{"compound": "CuCo2Ni3", "space_group": "P-3m1, no. 164", "method": "PBEsol", "magnetic moment per atom [μ_B/atom]": 0.82}
{"compound": "InAg3Sb2", "space_group": "I4/mmm, no. 139", "method": "rev-vdW-DF2", "remark": "doubtful", "electronic density of states near the Fermi level (within about 0.2 eV) [states/eV per atom]": 0.384}
{"compound": "Zn3STe2", "space_group": "P63mc", "method": "r2SCAN+SOC", "E_form [eV per atom]": -0.63}
{"compound": "LuCo2Ge2", "space_group": "I4/mmm", "method": "r2SCAN", "electronic density of states near the Fermi level (within about 0.2 eV) [states/eV per atom]": 0.470}
{"compound": "HfAuAl", "space_group": "F-43m", "system": "-0.5% biaxial strain in the (001) plane", "method": "r2SCAN", "atomic volume [Å3/atom]": 20.1}
{"compound": "Ge4TeSe3", "space_group": "R3m, no. 160", "method": "PBEsol", "remark": "doubtful: the gap is so narrow that the bands may be crossed or inverted", "computed band gap [eV]": 0.08}
{"compound": "AgPdRhTa", "space_group": "Pmmm, no. 47", "method": "HSE12", "electronic density of states near the Fermi level (within about 0.2 eV) [states/eV per atom]": 0.731, "average electron speed at the Fermi level [10⁵ m/s]": 3.777}
{"compound": "Mo3ZrCN3", "space_group": "P3m1, no. 156", "system": "lattice fixed to that of TiMo3CN3", "method": "r2SCAN+SOC", "electronic density of states near the Fermi level (within about 0.2 eV) [states/eV per atom]": 0.357}